## BaPt3O4 [No. 223]
HSE06, intrinsic part, bands filled at 300 K results
spin Hall conductivity in HSE06: 18 ħ/e S/cm
spin Hall conductivity in HSE06 with the spin along its own flow: 0 ħ/e S/cm